## bare Mo(110), ordered monolayer of the alcohol C12H26O (R-OH → RO* + ½ H2, R = dodecyl), 4.77 molecules per nm², 1 per cell
optB88-vdW on rev-vdW-DF2 geometries results
remark: not checked against measurements; noisy by about 0.05 eV
Φ$_{bare}$: 4.85 eV

## H-saturated Si(111) (one H bonded to each top Si atom) after 2.6 HCl per nm² have been adsorbed, removal of one surface atom as SiCl3(g), surface area of 1.15 nm² per cell
RPBE//r²SCAN+rVV10 results
remark: not checked against measurements; a rebuilt layer, which a real surface needn't reach; an upper bound
ΔE$_{removal}$ at the most favorable site found, with any ligands drawn from the surface: 2.18 eV

## interstitial boron impurity at the [1$\bar{1}$0]-axis Σ9 (221) symmetric tilt boundary in RuAl (CsCl prototype), number of solute atoms per unit GB area = 3.75 nm⁻²
LAK + Landauer transport results
remark: the same calculation in r2SCAN missed its lab check on pure metals' clean boundaries; may not be converged
increase in resistance-area product over the clean boundary: 0.324 fΩ m²
resistance–area product (RA): 1.22 fΩ m²
mean electron reflection probability: 62.8 %
ballistic Landauer conductance per unit area: 0.5127 ×10¹⁵ S/m²

## a single Cu adatom on Cu(100) with Ir in a quarter of its top layer
RPBE results
remark: the same calculation in r2SCAN+rVV10 missed its lab check on metal adatoms; the adatom is partly embedded, or the surface buckles under it; the added element's arrangement is assumed
E$_{ads}$ (vs. isolated atom, negative = bound): -2.960 eV